K$_2$S$_{11}$Sn$_2$Y$_4$ in P4/ncc, #130; r2SCAN+rVV10; S 3p orbital occupancy per atom: 4.8; VBM-referenced center of mass of the occupied S 3p partial DOS: -1.64 eV
Pt$_2$Zr$_3$ in P4/mbm, #127; DFT (r2SCAN); average atomic basin volume of zirconium from Bader analysis: 15.9 Å3; average atomic basin volume of platinum from Bader analysis: 26.0 Å3
WPt2Ge3 in Pmc21; DFT (r2SCAN); small-sphere absorption in water over the 400–700 nm range: 9.6 μm²/μm³; small-sphere absorption in water over the 700–1350 nm range: 3.7 μm²/μm³
CdK$_2$N$_{12}$ in C2/m, #12; r2SCAN shifted to the HSE06 gap; refractive index in the long-wavelength limit: 1.81; ion-clamped dielectric constant: 3.26; n at 589 nm: 1.85; birefringence in the long-wavelength limit: 0.860; optical birefringence at 589 nm: 0.939; photon energy at which the direct absorption coefficient reaches 1 μm⁻¹: 4.47 eV
Hf2FePd in P4/mmm; r2SCAN with spin–orbit coupling; m$_{orb}$(Fe) for M ∥ c: 0.020 μB; orbital contribution to the Fe magnetic moment with spins oriented along the a axis: 0.028 μB
Rb4LaNp3S8 in R-3m; r2SCAN+rVV10; net spin moment: 0.75 μB/atom
VS4At in P-1; r2SCAN+rVV10; Drude plasma frequency: 0.83 eV; root-mean-square Fermi velocity: 1.79 ×10⁵ m/s; product of resistivity and mean free path: 173 ×10⁻¹⁶ Ω m²; min. plasma freq.: 0.14 eV; max. plasma freq.: 1.37 eV; ρ × λ (best axis): 72.1 ×10⁻¹⁶ Ω m²
Sr3Ni2Ir7 in R-3m; DFT (r2SCAN); small-sphere absorption in water over the 400–700 nm range: 12 μm²/μm³; small-sphere absorption in water over the 700–1350 nm range: 3.2 μm²/μm³